Within r2SCAN+rVV10, orthorhombic BaLaAsO (Pmc21) is found to have an As 4s orbital occupancy per atom of 1.7, a normalized first moment of the occupied As 4s projected density of states about the VBM of -9.18 eV, an As 4p orbital occupancy per atom of 4.3, a normalized first moment of the occupied As 4p projected density of states about the VBM of -1.16 eV, an O 2p orbital occupancy per atom of 4.9 and a normalized first moment of the occupied O 2p projected density of states about the VBM of -3.38 eV. Within r2SCAN, monoclinic La3NiPt (P21/m) is found to have a Pt 5d orbital occupancy per atom of 8.9 and a centre of gravity of the occupied Pt 5d states with respect to the Fermi energy of -3.52 eV. Within r2SCAN, hexagonal RbMg(CO3)F (P-62m) is found to have a Rb 4p orbital occupancy per atom of 6.0, a normalized first moment of the occupied Rb 4p projected density of states about the VBM of -9.01 eV, a C 2p orbital occupancy per atom of 1.4, a normalized first moment of the occupied C 2p projected density of states about the VBM of -6.10 eV, an O 2p orbital occupancy per atom of 4.9 and a normalized first moment of the occupied O 2p projected density of states about the VBM of -3.28 eV. rhombohedral Eu2BN2Cl (R-3m) was studied in r2SCAN, where its Eu 5d orbital occupancy per atom equals 0.9, its centre of gravity of the occupied Eu 5d states with respect to the Fermi energy equals -5.40 eV, its Eu 4f orbital occupancy per atom equals 6.9, its centre of gravity of the occupied Eu 4f states with respect to the Fermi energy equals -0.29 eV, its B 2p orbital occupancy per atom equals 1.4 and its centre of gravity of the occupied B 2p states with respect to the Fermi energy equals -5.54 eV. orthorhombic cerium disulfide (CeS2) (Pnma) was studied in r2SCAN, where its Ce 5d orbital occupancy per atom equals 1.8, its Ce 4f orbital occupancy per atom equals 1.2, its centre of gravity of the occupied Ce 4f states with respect to the Fermi energy equals -0.44 eV, its S 3p orbital occupancy per atom equals 4.5 and its centre of gravity of the occupied S 3p states with respect to the Fermi energy equals -3.52 eV. monoclinic CoPt3Bi8 (P2/m) was studied in r2SCAN+rVV10, where its Co 3d orbital occupancy per atom equals 8.0, its centre of gravity of the occupied Co 3d states with respect to the Fermi energy equals -1.47 eV, its Pt 5d orbital occupancy per atom equals 9.0, its centre of gravity of the occupied Pt 5d states with respect to the Fermi energy equals -3.74 eV, its Bi 6s orbital occupancy per atom equals 1.8 and its centre of gravity of the occupied Bi 6s states with respect to the Fermi energy equals -11.14 eV. Within r2SCAN, tetragonal CaYSn6 (P4/mmm) is found to have an Y 4d orbital occupancy per atom of 2.2, a centre of gravity of the occupied Y 4d states with respect to the Fermi energy of -2.90 eV, a Sn 5s orbital occupancy per atom of 1.6, a centre of gravity of the occupied Sn 5s states with respect to the Fermi energy of -7.10 eV, a Sn 5p orbital occupancy per atom of 2.6 and a centre of gravity of the occupied Sn 5p states with respect to the Fermi energy of -3.16 eV. Within r2SCAN+U, monoclinic BaMnFeF7 (C2/c) is found to have a Ba 5p orbital occupancy per atom of 6.0, a normalized first moment of the occupied Ba 5p projected density of states about the VBM of -11.23 eV, a Mn 3d orbital occupancy per atom of 5.1, a normalized first moment of the occupied Mn 3d projected density of states about the VBM of -2.06 eV, a Fe 3d orbital occupancy per atom of 5.5 and a normalized first moment of the occupied Fe 3d projected density of states about the VBM of -7.09 eV. Sc5Mg4Ti (P4/mmm) was studied in r2SCAN, where its Sc 3d orbital occupancy per atom equals 2.0, its centre of gravity of the occupied Sc 3d states with respect to the Fermi energy equals -0.99 eV, its Ti 3d orbital occupancy per atom equals 3.0 and its centre of gravity of the occupied Ti 3d states with respect to the Fermi energy equals -0.88 eV. Within r2SCAN, NiPtZn (Amm2) is found to have a Ni 3d orbital occupancy per atom of 8.9, a centre of gravity of the occupied Ni 3d states with respect to the Fermi energy of -1.51 eV, a Pt 5d orbital occupancy per atom of 9.2, a centre of gravity of the occupied Pt 5d states with respect to the Fermi energy of -3.55 eV, a Zn 3d orbital occupancy per atom of 10 and a centre of gravity of the occupied Zn 3d states with respect to the Fermi energy of -7.40 eV. Sc2Zn6Ge3 (P-62m) was studied in r2SCAN, where its Sc 3d orbital occupancy per atom equals 2.0, its centre of gravity of the occupied Sc 3d states with respect to the Fermi energy equals -2.19 eV, its Zn 3d orbital occupancy per atom equals 10, its centre of gravity of the occupied Zn 3d states with respect to the Fermi energy equals -8.20 eV, its Ge 4s orbital occupancy per atom equals 1.6 and its centre of gravity of the occupied Ge 4s states with respect to the Fermi energy equals -9.52 eV. ScTaRh6 (Fm-3m) was studied in r2SCAN, where its Sc 3d orbital occupancy per atom equals 1.8, its centre of gravity of the occupied Sc 3d states with respect to the Fermi energy equals -2.57 eV, its Ta 5d orbital occupancy per atom equals 3.7, its centre of gravity of the occupied Ta 5d states with respect to the Fermi energy equals -2.98 eV, its Rh 4d orbital occupancy per atom equals 8.2 and its centre of gravity of the occupied Rh 4d states with respect to the Fermi energy equals -2.70 eV. monoclinic Rb2PbHgO4 (C2) was studied in r2SCAN, where its Hg 5d orbital occupancy per atom equals 9.7, its normalized first moment of the occupied Hg 5d projected density of states about the VBM equals -5.32 eV, its O 2p orbital occupancy per atom equals 5.0 and its normalized first moment of the occupied O 2p projected density of states about the VBM equals -1.56 eV. Hf4In5Al2 (P2/m) was studied in r2SCAN, where its Al 3p orbital occupancy per atom equals 2.2 and its centre of gravity of the occupied Al 3p states with respect to the Fermi energy equals -3.70 eV. tetragonal Pd7GeP2 (I4/mmm) was studied in r2SCAN, where its Pd 4d orbital occupancy per atom equals 9.2, its centre of gravity of the occupied Pd 4d states with respect to the Fermi energy equals -3.63 eV, its Ge 4s orbital occupancy per atom equals 1.5, its centre of gravity of the occupied Ge 4s states with respect to the Fermi energy equals -8.88 eV, its Ge 4p orbital occupancy per atom equals 2.6 and its centre of gravity of the occupied Ge 4p states with respect to the Fermi energy equals -4.28 eV. orthorhombic La4BiAs2 (Cmcm) was studied in r2SCAN+rVV10, where its La 5d orbital occupancy per atom equals 2.1, its La 4f orbital occupancy per atom equals 0.1, its centre of gravity of the occupied La 4f states with respect to the Fermi energy equals -1.97 eV, its Bi 6s orbital occupancy per atom equals 1.6, its centre of gravity of the occupied Bi 6s states with respect to the Fermi energy equals -10.82 eV and its Bi 6p orbital occupancy per atom equals 3.7.